Calculated properties

the gas-phase reaction AlH2Me → AlH2 + Me
functional: a collision-limit estimate on ωB97M-V//PBE0-D3(BJ)
remark: not checked against measurements
log10 of the upper limit to the high-pressure-limit rate constant (s⁻¹) at 200 °C: -21.3
log10 of the upper limit to the high-pressure-limit rate constant (s⁻¹) at 300 °C: -14.5
log10 of the upper limit to the high-pressure-limit rate constant (s⁻¹) at 400 °C: -9.7

gas-phase reaction Si2H6 → SiH2(SiH3) + H
functional: a collision-limit estimate on CCSD(T)//PBE0-D3(BJ)
remark: not checked against measurements
log10 of the upper limit to the high-pressure-limit rate constant (s⁻¹) at 200 °C: -23.4
log10 of the upper limit to the high-pressure-limit rate constant (s⁻¹) at 300 °C: -16.3
log10 of the upper limit to the high-pressure-limit rate constant (s⁻¹) at 400 °C: -11.2

the gas-phase reaction AlMe3(NH3) → AlMe3 + NH3
functional: a collision-limit estimate on ωB97M-V//PBE0-D3(BJ)
remark: not checked against measurements
log10 of the upper limit to the high-pressure-limit rate constant (s⁻¹) at 200 °C: 7.0
log10 of the upper limit to the high-pressure-limit rate constant (s⁻¹) at 300 °C: 8.8
log10 of the upper limit to the high-pressure-limit rate constant (s⁻¹) at 400 °C: 10.0

gas-phase reaction OsO4 → OsO3 + O
functional: a collision-limit estimate on ωB97M-V//PBE0-D3(BJ)
remark: not checked against measurements; unsure, as CCSD(T) disagrees
log10 of the upper limit to the high-pressure-limit rate constant (s⁻¹) at 200 °C: -24.8
log10 of the upper limit to the high-pressure-limit rate constant (s⁻¹) at 300 °C: -17.3
log10 of the upper limit to the high-pressure-limit rate constant (s⁻¹) at 400 °C: -12.0

the gas-phase reaction Sn(NEtMe)2 → Sn(NEtMe) + NEtMe
functional: a collision-limit estimate on ωB97M(2)//PBE0-D3(BJ)
remark: not checked against measurements
log10 of the upper limit to the high-pressure-limit rate constant (s⁻¹) at 200 °C: -7.7
log10 of the upper limit to the high-pressure-limit rate constant (s⁻¹) at 300 °C: -2.8
log10 of the upper limit to the high-pressure-limit rate constant (s⁻¹) at 400 °C: 0.7

gas-phase reaction WCl4 → WCl3 + Cl
functional: a collision-limit estimate on ωB97M-V//PBE0-D3(BJ)
remark: not checked against measurements
log10 of the upper limit to the high-pressure-limit rate constant (s⁻¹) at 200 °C: -23.1
log10 of the upper limit to the high-pressure-limit rate constant (s⁻¹) at 300 °C: -16.1
log10 of the upper limit to the high-pressure-limit rate constant (s⁻¹) at 400 °C: -11.1

gas-phase reaction WF5(SH) → WF5 + SH
functional: a collision-limit estimate on PBE0-D3(BJ)
remark: not checked against measurements
log10 of the upper limit to the high-pressure-limit rate constant (s⁻¹) at 200 °C: -7.5
log10 of the upper limit to the high-pressure-limit rate constant (s⁻¹) at 300 °C: -3.0
log10 of the upper limit to the high-pressure-limit rate constant (s⁻¹) at 400 °C: 0.1

gas-phase reaction In(guan) → In + guan, guan: N,N'-diisopropyl-2-dimethylamidoguanidinato
functional: a collision-limit estimate on PBE0-D3(BJ)
remark: not checked against measurements; spin-orbit coupling is treated only roughly
log10 of the upper limit to the high-pressure-limit rate constant (s⁻¹) at 200 °C: -16.9
log10 of the upper limit to the high-pressure-limit rate constant (s⁻¹) at 300 °C: -11.0
log10 of the upper limit to the high-pressure-limit rate constant (s⁻¹) at 400 °C: -6.8

gas-phase reaction In(tBu)3 → In(tBu)2 + tBu
functional: a collision-limit estimate on r2SCAN-D4//PBE0-D3(BJ)
remark: not checked against measurements
log10 of the upper limit to the high-pressure-limit rate constant (s⁻¹) at 200 °C: 2.7
log10 of the upper limit to the high-pressure-limit rate constant (s⁻¹) at 300 °C: 5.9
log10 of the upper limit to the high-pressure-limit rate constant (s⁻¹) at 400 °C: 8.1

gas-phase reaction Mo(NtBu)2(OH)2 → Mo(NtBu)2(OH) + OH
functional: a collision-limit estimate on ωB97M-V//PBE0-D3(BJ)
remark: not checked against measurements
log10 of the upper limit to the high-pressure-limit rate constant (s⁻¹) at 200 °C: -27.2
log10 of the upper limit to the high-pressure-limit rate constant (s⁻¹) at 300 °C: -19.2
log10 of the upper limit to the high-pressure-limit rate constant (s⁻¹) at 400 °C: -13.5

gas-phase reaction Ba(MeCp)2 → Ba(MeCp) + MeCp
functional: a collision-limit estimate on ωB97M-V//PBE0-D3(BJ)
remark: not checked against measurements
log10 of the upper limit to the high-pressure-limit rate constant (s⁻¹) at 200 °C: -21.1
log10 of the upper limit to the high-pressure-limit rate constant (s⁻¹) at 300 °C: -13.9
log10 of the upper limit to the high-pressure-limit rate constant (s⁻¹) at 400 °C: -8.9

the gas-phase reaction Ni(dmamp)2 → Ni(dmamp) + dmamp, dmamp: 1-dimethylamino-2-methyl-2-propoxo
functional: a collision-limit estimate on PBE0-D3(BJ)
remark: not checked against measurements; a ground state's spin is unsure
log10 of the upper limit to the high-pressure-limit rate constant (s⁻¹) at 200 °C: -22.6
log10 of the upper limit to the high-pressure-limit rate constant (s⁻¹) at 300 °C: -14.6
log10 of the upper limit to the high-pressure-limit rate constant (s⁻¹) at 400 °C: -9.0